Compound	System	Functional	Remark	net growth per cycle (GPC) of Mo at 400 °C [atoms/nm²]
Mo(CH2CHCHCH2)3 + O2 + NH3 thermal ALD of Mo on an Mo(110) substrate, reactants dosed in the order listed	doses: 10 Pa for 2 s then 100 Pa for 10 s then 100 Pa for 10 s, with 5 s purges	a mean-field microkinetic model on rev-vdW-DF2 (worse than guessing on published processes)	this model missed its lab check; depends on steps whose barriers are unknown; the precursor already loosens a ligand as it lands; the model has no sink for the precursor's carbon, so any that stays limits growth; saturation is unsure, as dense layers rebuild the surface; self-limited growth	1.7